Computed values

HSE06 run on Zr6Ga2P (space group P-62m) finished: cell volume per atom = 19.9 Å³/atom
HSE06 run on RbAgS3 (space group C2/c) finished: cell volume per atom = 29.6 Å³/atom
PBEsol run on IrPt (space group I41/amd) finished: cell volume per atom = 14.5 Å³/atom
PBEsol run on ZrTiN (space group C2/m) finished: cell volume per atom = 14.0 Å³/atom
PET-OMat-S (machine-learned potential) run on Sr3Ga2As4 (space group C2/m) finished: cell volume per atom = 27.7 Å³/atom
PET-OMAD-S (machine-learned potential) run on Ba2PtAl2 (space group R-3m) finished: cell volume per atom = 32.7 Å³/atom
PBEsol run on BaSrPbV2O8 (space group R3m) finished: cell volume per atom = 14.7 Å³/atom
MACE-MPA-0 (machine-learned potential) run on InScO3 (space group R3m) finished: cell volume per atom = 13.2 Å³/atom